formula & system & method & remark & net Mo growth per cycle (300 °C) [atoms/nm²] & net Mo growth per cycle (400 °C) [atoms/nm²] \\
\hline
thermal (plasma-free) ALD of Mo on Mo(110), Mo(C$_6$H$_6$)$_2$ + H$_2$O$_2$ chemistry & doses: 10 Pa for 2 s then 100 Pa for 10 s, with 5 s purges & a mean-field microkinetic model on RPBE//rev-vdW-DF2 (worse than guessing on published processes) & this model missed its lab check; the model has no sink for the precursor's carbon, so any that stays limits growth; saturation is unsure, as dense layers rebuild the surface; unlimited, CVD-like growth from an endless supply of gas, with solid Mo2C favoured; the precursor alone deposits more if its residues can form a compound & 38 & 38 \\